First-principles data

Calculations on ordered Sr0.5Ca0.5NiO2 in I4/mmm with PBEsol yield a DOS within ~0.2 eV of EF of 0.675 states/eV per atom, a spin polarization near the Fermi level of -51.79 % and a max. atomic spin moment ms of 0.309 μB.

Calculations on Ni4PtCoMn4 in P4/m with LDA (remark: not the ground state; doubtful) yield a formation energy per atom of 0.02 eV/atom.

With LDA, we obtain for PdAg6 in R-3 a DOS within ~0.2 eV of EF of 0.295 states/eV per atom, a Voigt–Reuss–Hill shear modulus of 42.52 GPa, a Young's modulus (Voigt–Reuss–Hill average) of 116.5 GPa, a second-order elastic constant C11 of 225.9 GPa, a second-order elastic constant C12 of 121.5 GPa and a second-order elastic constant C13 of 101.0 GPa.

Calculations on Mn4N in Pm-3m with LDA (remark: doubtful: the run may have ended in a false, metastable or unconverged electronic or spin state) yield a net magnetization of 0.00 μB/atom. Measurements on it find a saturation moment per atom of 0.24 μB.

Calculations on NbTaPtTe6 in Cm (+3% biaxial strain in the (001) plane) with r²SCAN+rVV10 yield a first-shell Te bond distance (max.) of 2.945 Å and an ε⊥ (normal to the (001) plane) of -0.884 %.

Calculations on BeCd3S4 in I-42m with mTASK yield a conduction-band effective mass of 0.26 mₑ.

Calculations on Y2ZnAl in P4/mmm with PBEsol yield a lattice parameter along the a axis of 3.517 Å, a c of 7.203 Å, a mass density of 5.035 g/cc and a mean nearest-neighbour distance of 3.057 Å.

With r2SCAN, we obtain for Au2HgSiS3Se in Cm a threshold energy for strong absorption (10 per micrometer) of 2.335 eV, a 589 nm reflectivity of 29.85 %, a n at 589 nm of 3.397, a n at 193 nm of 1.949 and an Im(ñ) at 193 nm of 1.651.

Calculations on Ir2ScHf in Fm-3m with PBEsol (remark: doubtful: the cell is unstable against strain in DFT) yield a second-order elastic constant C11 of 148.9 GPa, a second-order elastic constant C12 of 225.3 GPa and a second-order elastic constant C44 of 84.49 GPa.

With r2SCAN, we obtain for InGa3N3Sb in Cm (-1.2% biaxial strain in the (001) plane) a first-shell In bond distance (max.) of 2.498 Å and an ε⊥ (normal to the (001) plane) of 1.320 %.

With LDA, we obtain for Cu5Ag3 in P2/m a calculated electronic band gap of 0.00 eV.

Calculations on SnZnAsP in I212121 with PET-MAD-S 1.6+D3(BJ) (machine-learned potential) yield a volume of 23.5 A^3/atom.

With MACE-MPA-0 (machine-learned potential), we obtain for NiAu2Sn4 in C2/m (remark: without LO-TO splitting) a highest phonon wavenumber at q = 0 (without LO–TO splitting) of 176 cm^-1.

With PET-OMat-S (machine-learned potential), we obtain for WRuO5 in Amm2 a lowest optical phonon frequency at Γ (imaginary shown as negative) of 98.69 cm^-1.

Calculations on Ba2In2P2O in I4/mmm with PBEsol yield a formation energy per atom of -0.89 eV/atom.

Calculations on B5Al3PSb7 in Pmm2 (-0.8% uniaxial strain along [100]) with HSE06 (remark: doubtful) yield a calculated minimum direct energy gap of 0.211 eV.

With PBEsol, we obtain for Os2BC3 in Fmm2 a ΘD (elastic) of 459.8 K.

With PBEsol, we obtain for ordered Mg0.25Zn0.75O in Pm (-1.5% uniaxial strain along [001]) a lattice parameter along the a axis of 5.215 Å, a unit-cell parameter b of 3.278 Å, a c of 5.525 Å, a mass density of 5.000 g/cc, a mean nearest-neighbour distance of 1.968 Å and a minimum first-shell distance around O of 1.958 Å.

Calculations on H6SeSBr2 in R3m (+0.5% biaxial strain in the (0001) plane) with HSE06+D3 yield a calculated electronic band gap of 5.46 eV.

With PET-OMat-S (machine-learned potential), we obtain for TiTaP in Pnma a Voigt–Reuss–Hill shear modulus of 111.7 GPa, a Young's modulus (Voigt–Reuss–Hill average) of 279.3 GPa, a VRH Poisson's ratio of 0.250, a polycrystalline longitudinal sound velocity of 5.906 km/s, a vt (polycrystal) of 3.408 km/s and a ΘD (elastic) of 457.2 K.

Calculations on Sb3Se4 in R-3m (-1.2% uniaxial strain along [11-20]) with rev-vdW-DF2 yield a volume of 27.1 A^3/atom.

Calculations on OsSrF6 in R-3m with HSE06 yield a formation energy per atom of -2.66 eV/atom.

Calculations on Al4Pt2WTi in Pmm2 (-1% biaxial strain in the (001) plane) with EAM (force field) (remark: doubtful: it relaxed to a cell whose proportions differ from the given one's by over 8%) yield an energy difference ΔE with respect to the unstrained lattice of 1.252 meV/atom and a mean in-plane stress (negative in compression) of -1.224 GPa.

Calculations on MnNbAs in P-62m with r2SCAN (remark: not the ground state; doubtful; without LO-TO splitting) yield a highest phonon wavenumber at q = 0 (without LO–TO splitting) of 302 cm^-1.